DFT results

HSE06@PBE gives a sheet of BeSiCS (two layers, parallel, S over Be) (remark: doubtful) an electron affinity of 4.4 eV.
RPBE predicts that Mg$_3$In$_3$Ge$_2$ [Pm] has a formation energy of 0.0 eV/atom.